Calculated properties

formula  case  functional  remark  absolute IR intensity A per cell (E-field perpendicular to the surface) [km/mol]
α-cristobalite SiO₂(101) slab bearing 4.9 single silanols (≡Si-OH) per square nanometer of surface  band of the Si-O stretch of OH bonded to Si (mixed with the motion of the slab's own bonds; 2 modes per cell) at the reacting site after the step O-H* + Si(nPr)Cl3 → O-SiCl3* + C3H8, simulation cell of 1.6 nm²  GGA-PBEsol  not checked against measurements; the product may have lower forms  25